formula & case & functional & remark & isotropic ¹⁷⁷Hf hyperfine coupling a [MHz] & axial ¹⁷⁷Hf hyperfine coupling b (A∥ = a + 2b) [MHz] \\
\hline
ferroelectric orthorhombic hafnium(IV) oxide & interstitial O paired with a H interstitial (O$_\text{i}$–H$_\text{i}$), charge 0, spin 1/2, about C1 symmetry, nucleus: Hf with 7 O at 2.02 to 2.24 Å, 2.08 Å from the atom with the most spin & PBEsol on HSE06 geometries & this charge is never the stable one; the electron may be partly the host's own; the isotropic part lacks core polarization & -18.2 & -0.44 \\